Computed values

With optB88-vdW//r2SCAN+rVV10, we obtain for the reaction Ir(MeCp)(chd) → Ir(chd)* + MeCp* (Ir(MeCp)(chd) = (1,3-cyclohexadiene)(methylcyclopentadienyl)iridium) at a full inhibitor layer of aniline (bound by aniline → C6H6N* + ½ H2; 5.4 per nm²) on bare Cu(111) slab (slab cell with a surface area of 1.48 nm²) (remark: not checked against measurements; a surface atom is drawn up, over an unknown barrier; from a constrained structure, not a true saddle) a transition-state energy (relative to the separated reactants) of 2.66 eV, an activation barrier (from the adsorbed state) of 3.31 eV and a shift of the transition-state energy by the inhibitor (inhibited less uninhibited surface, each at its best site) of 2.62 eV.

Calculations on the reaction N-H* + Hf(NMe2)4 → N-Hf(NMe2)3* + HNMe2 (Hf(NMe2)4 = tetrakis(dimethylamido)hafnium) at a full inhibitor layer of (dimethylamino)trimethylsilane (bound by SiMe3(NMe2) + H* → SiC3H9* + C2H7N; 2.5 per nm²) on amorphous Si2N2O with 1.7 NH2, 3.4 OH and 3.4 NH per nm² (1.18 nm² cell) with optB88-vdW//r2SCAN+rVV10 (remark: not checked against measurements; its edge-sharing tetrahedra may be unusually reactive; one patch of a glass that a learned potential made; the slab has a lower form) yield a transition-state energy (relative to the separated reactants) of 1.09 eV, an activation barrier (from the adsorbed state) of 2.02 eV, a shift of the transition-state energy by the inhibitor (inhibited less uninhibited surface, each at its best site) of 2.30 eV, a reaction energy (from the separated reactants to the adsorbed products) of 0.75 eV and a reaction energy (from the separated reactants to the separated products) of 0.81 eV.

With r2SCAN+rVV10, we obtain for bis(cyclopentadienyl)dimethylhafnium adsorbed on a full inhibitor layer of 3-hexyne (bound by hexyne → C6H9* + ½ H2; 3.2 per nm²), less one molecule per cell, on bare Ru(0001) (1.57 nm² cell) (remark: not checked against measurements) a molecular adsorption energy (negative if bound) of -0.60 eV.

With rev-vdW-DF2//r2SCAN+rVV10, we obtain for the reaction O-H* + Hf(MeCp)2Me(OMe) → O-Hf(MeCp)2Me* + MeOH (Hf(MeCp)2Me(OMe) = methoxo(methyl)bis(methylcyclopentadienyl)hafnium) on O-covered TiN(111) (1 ML O in the sites the next N layer would occupy), 1/3 of the O carrying H (slab cell with a surface area of 1.62 nm²) (remark: r2SCAN+rVV10 missed its lab check on barriers; the saddle may be that of another motion) an activation barrier (from the adsorbed state) of 1.95 eV and a transition-state energy (relative to the separated reactants) of 0.83 eV.

Calculations on the reaction Ru(C6H6)* + H2 → Ru(H2)* + C6H6 (with the co-reactant's H-H bond parted) on hydroxylated monoclinic ZrO2(-111), with 4.5 bridging OH per nm², carrying the product of Ru(C6H6)(chd) → Ru(C6H6)* + chd (slab cell with a surface area of 1.33 nm²) with optB88-vdW//r2SCAN+rVV10 (remark: not checked against measurements; a lower path may exist) yield an activation barrier (from the adsorbed state) of 0.73 eV and a transition-state energy (relative to the separated reactants) of 0.56 eV.

With transition-state theory on HSE06-D3(BJ)//r2SCAN+rVV10, we obtain for tricarbonyl(trimethylenemethane)ruthenium adsorbed on a full inhibitor layer of phenol (bound by phenol → C6H5O* + H*; 1.7 per nm²), less one molecule per cell, on amorphous Si<sub>3</sub>N<sub>4</sub>, surface groups: 4.3 NH<sub>2</sub>/nm² + 4.3 NH/nm² (slab cell with a surface area of 1.16 nm²) (remark: not checked against measurements; one patch of a glass that a learned potential made; the slab has a lower form; with estimated vibrations) a Arrhenius activation energy of molecular desorption (250 °C) of 0.72 eV, a log10 of the rate constant of molecular desorption in s⁻¹ (150 °C) of 8.9, a log10 of the rate constant of molecular desorption in s⁻¹ (250 °C) of 10.6 and a log10 of the rate constant of molecular desorption in s⁻¹ (350 °C) of 11.7.

Calculations on the reaction MoO2Cl2 → MoO2Cl* + Cl* on W(110), with half a layer of O in threefold hollows (2×1) (1.13 nm² cell, gas at 10 Pa) with transition-state theory on rev-vdW-DF2//r2SCAN+rVV10 (remark: this method missed its lab check on sticking probabilities; a lower path may exist; a structure isn't fully relaxed; other bonds change too) yield a log10 of the reverse rate constant in s⁻¹ (250 °C) of 6.4.

Calculations on the reaction O-H* + Ru(EtCp)2 → O-Ru(EtCp)* + EtCpH (Ru(EtCp)2 = bis(ethylcyclopentadienyl)ruthenium) at a full inhibitor layer of bis(dimethylamino)dimethylsilane (bound by SiMe2(NMe2)2 + H* → SiC4H12N* + C2H7N; 2.0 per nm²), less one molecule per cell, on a-MoO<sub>3</sub> with 4.1 OH/nm² (Mo native oxide model) (slab cell with a surface area of 1.46 nm²) with HSE06-D3(BJ)//r2SCAN+rVV10 (remark: not checked against measurements; one patch of a glass that a learned potential made) yield a reaction energy (from the separated reactants to the adsorbed products) of -0.06 eV and a reaction energy (from the separated reactants to the separated products) of 1.27 eV.

Calculations on the reaction Si-H* + MoCl5 → Si-MoCl4* + HCl on 2×1 reconstruction of the Si<sub>0.5</sub>Ge<sub>0.5</sub> (100) surface terminated with one hydrogen per dimerized atom (slab cell with a surface area of 1.22 nm²) with rev-vdW-DF2//r2SCAN+rVV10 (remark: not checked against measurements; one random arrangement of the alloy) yield a reaction energy (from the separated reactants to the adsorbed products) of -0.52 eV, a reaction energy (from the separated reactants to the separated products) of -0.36 eV and a desorption energy of the gaseous product of 0.16 eV.

Calculations on the reaction HfCpCl3 → Hf(C5H5)Cl2* + Cl* (HfCpCl3 = trichloro(cyclopentadienyl)hafnium) on bare Co(0001) slab (slab cell with a surface area of 0.84 nm²) with RPBE//r2SCAN+rVV10 (remark: not checked against measurements) yield a reaction energy (from the separated reactants to the adsorbed products) of 0.11 eV.

Calculations on (dimethylamino)trimethylsilane adsorbed on bare β-Mo2N(001) (1.44 nm² cell, gas at 10 Pa) with transition-state theory on rev-vdW-DF2//r2SCAN+rVV10 (remark: not checked against measurements; its electronic state is in doubt; r2SCAN+rVV10's magnetism here may be an artefact; the slab has a lower form) yield a log10 of the equilibrium fractional coverage by the intact molecule, ignoring reactions (250 °C) of -3.0.

Calculations on the reaction O-[C6H12BO2]* + Hf(NMe2)4 → O-Hf(NMe2)3* + [C6H12BO2]NMe2 (Hf(NMe2)4 = tetrakis(dimethylamido)hafnium) at a full inhibitor layer of pinacolborane (bound by HBpin + H* → BC6H12O2* + H2; 3.3 per nm²) on amorphous HfO<sub>2</sub> film surface with an areal OH density of 6.7/nm² (1.19 nm² supercell, gas pressure 10 Pa) with transition-state theory on optB88-vdW//r2SCAN+rVV10 (remark: not checked against measurements; from a constrained structure, not a true saddle; one patch of a glass that a learned potential made; the final products' energy is unknown; with estimated vibrations) yield a log10 of the net rate per site in s⁻¹, ignoring competing reactions (150 °C) of -79.7, a log10 of the net rate per site in s⁻¹, ignoring competing reactions (250 °C) of -66.0 and a log10 of the net rate per site in s⁻¹, ignoring competing reactions (350 °C) of -56.6.

With rev-vdW-DF2//r2SCAN+rVV10, we obtain for the reaction O-[C3H9Si]* + Hf(NMe2)4 → O-Hf(NMe2)3* + [C3H9Si]NMe2 (Hf(NMe2)4 = tetrakis(dimethylamido)hafnium) at a full inhibitor layer of (dimethylamino)trimethylsilane (bound by SiMe3(NMe2) + H* → SiC3H9* + C2H7N; 2.8 per nm²), less one molecule per cell, on hydroxylated wurtzite ZnO(0001), with 5.6 bridging OH per nm² (1.44 nm² cell) (remark: not checked against measurements; the polar slab has an unscreened field) a reaction energy (from the separated reactants to the adsorbed products) of -0.16 eV and a reaction energy (from the separated reactants to the separated products) of -1.12 eV.

Calculations on tetrakis(dimethylamido)hafnium adsorbed on a full inhibitor layer of 3-hexyne (bound by hexyne + H* → C6H11*; 2.7 per nm²), less one molecule per cell, on amorphous WO3 with 4.1 OH per nm² (a model of tungsten's native oxide) (1.46 nm² cell, gas at 10 Pa) with transition-state theory on rev-vdW-DF2//r2SCAN+rVV10 (remark: not checked against measurements; one patch of a glass that a learned potential made; with estimated vibrations) yield a log10 of the equilibrium fractional coverage by the intact molecule, ignoring reactions (250 °C) of -8.0.

With transition-state theory on rev-vdW-DF2//r2SCAN+rVV10, we obtain for the reaction [C3H4F3S]* + MoO2Cl2 → Cl* + [C3H4F3S]MoO2Cl* at a full inhibitor layer of CF3C2H4SH (bound by CF3C2H4SH → C3H4SF3* + ½ H2; 5.9 per nm²), less one molecule per cell, on bare Mo(110) (1.54 nm² cell, gas at 10 Pa) (remark: not checked against measurements; from a constrained structure, not a true saddle; the reference layer relaxed to a lower form; the top may be a constrained point on the way into the layer; with estimated vibrations) a log10 of the rate constant of the reaction from the adsorbed state in s⁻¹ (400 °C) of 2.4.

With transition-state theory on HSE06-D3(BJ)//r2SCAN+rVV10, we obtain for H2 adsorbed on amorphous TiO<sub>2</sub> (4.1 OH nm⁻²) after the ligand exchange O-H* + RuCp2 → O-Ru(C<sub>5</sub>H<sub>5</sub>)* + CpH (1.46 nm² supercell, gas pressure 10 Pa) (remark: not checked against measurements; includes a rearrangement of the surface; one patch of a glass that a learned potential made) a log10 of the equilibrium fractional coverage by the intact molecule, ignoring reactions (250 °C) of -7.3.

With r2SCAN+rVV10, we obtain for the reaction Ru(EtCp)* + H2 → RuH(EtCp)* + H* (with that H on an atom that held the fragment) on a-Ta<sub>2</sub>O<sub>5</sub> at 4.7 OH nm⁻² with surface-bound O-Ru(EtCp)* from the Ru(EtCp)(pyrrolyl) + O-H* ligand-exchange step with pyrrole elimination (slab cell with a surface area of 1.27 nm²) (remark: not checked against measurements; one patch of a glass that a learned potential made; the slab has a lower form) an activation barrier (from the adsorbed state) of 1.32 eV, a transition-state energy (relative to the separated reactants) of 0.92 eV and a reaction energy (from the separated reactants to the adsorbed products) of 0.43 eV.

With transition-state theory on optB88-vdW//r2SCAN+rVV10, we obtain for the reaction O-H* + Co(iPr-amd)2 → O-Co(iPr-amd)* + HiPr-amd (Co(iPr-amd)2 = bis(N,N'-diisopropylacetamidinato)cobalt) on amorphous SiO<sub>2</sub> film surface with an areal OH density of 4.1/nm² (1.45 nm² supercell, gas pressure 10 Pa) (remark: r2SCAN+rVV10 missed its lab check on sticking probabilities; from a constrained structure, not a true saddle; its electronic state is in doubt; one patch of a glass that a learned potential made; the slab has a lower form; with estimated vibrations) a log10 of the net rate per site in s⁻¹, ignoring competing reactions (150 °C) of 1.9, a log10 of the net rate per site in s⁻¹, ignoring competing reactions (250 °C) of 3.0, a log10 of the net rate per site in s⁻¹, ignoring competing reactions (350 °C) of 1.6 and a log10 of the net rate per site in s⁻¹, ignoring competing reactions (450 °C) of 0.3.

With r2SCAN+rVV10, we obtain for the reaction HfCl4 → HfCl3* + Cl* at a full inhibitor layer of pyridine (bound by pyridine → C5H4N* + ½ H2; 4.2 per nm²), less one molecule per cell, on bare Pt(111) slab (slab cell with a surface area of 1.67 nm²) (remark: not checked against measurements; the inhibitors move aside, over an unknown barrier) a reaction energy (from the separated reactants to the adsorbed products) of -1.57 eV.

With HSE06-D3(BJ)//r2SCAN+rVV10, we obtain for the reaction O-H* + MoOCl4 → O-MoOCl3* + HCl on hydroxylated rutile SnO2(110), with 4.7 terminal OH and 4.7 bridging OH per nm² (1.29 nm² cell) (remark: r2SCAN+rVV10 missed its lab check on barriers; a higher saddle may lie on the way; a lower path may exist; other bonds change too; sensitive to the slab's thickness; the products lie above the transition state; the saddle covers only an earlier part of the step; the saddle covers only part of the step; the saddle may be that of another motion) a largest barrier from a minimum on the path itself of 0.22 eV.

Calculations on pentakis(dimethylamido)tantalum adsorbed on a full inhibitor layer of bis(dimethylamino)dimethylsilane (bound by SiMe2(NMe2)2 → SiC4H12N* + C2H6N*; 1.3 per nm²), less one molecule per cell, on pristine cubic TaN(100), distorted (slab cell with a surface area of 1.54 nm²) with r2SCAN+rVV10 (remark: not checked against measurements; its electronic state is in doubt; the ideal slab's distortion is peculiar to this cell) yield a molecular adsorption energy (negative if bound) of -2.19 eV.

With transition-state theory on ωB97M-V//r2SCAN+rVV10, we obtain for the reaction C4H9S* + H* → BuSH at a full inhibitor layer of butanethiol (bound by BuSH + OH* → C4H9S* + H2O; 5.8 per nm²) on hydroxylated h-La<sub>2</sub>O<sub>3</sub>(0001) with 10.0 OH nm⁻² (slab cell with a surface area of 1.20 nm²) (remark: r2SCAN+rVV10 missed its lab check on layers' densities and losses; the loss may only thin the layer; the slab has a lower form; the surface has many forms, and lower ones may exist) a log10 of the net rate per site in s⁻¹, ignoring competing reactions (150 °C) of -1.7, a log10 of the net rate per site in s⁻¹, ignoring competing reactions (250 °C) of 2.1, a log10 of the net rate per site in s⁻¹, ignoring competing reactions (350 °C) of 4.7 and a log10 of the net rate per site in s⁻¹, ignoring competing reactions (450 °C) of 6.4.